First-principles data

SrMg$_{2}$Ge$_{2}$ (I4/mmm, #139); r2SCAN; ΔH$_{f}$: -0.53 eV/atom
Y$_{4}$Au$_{3}$ZnPb$_{4}$ (P-43m, #215); r2SCAN; ΔH$_{f}$: -0.70 eV/atom
ordered W$_{0.5}$Mo$_{0.5}$Si$_{2}$ (P4/mmm, #123); r2SCAN; ΔH$_{f}$: -0.39 eV/atom
BaTi$_{4}$N$_{4}$ (Cmmm, #65); r2SCAN; ΔH$_{f}$: -1.48 eV/atom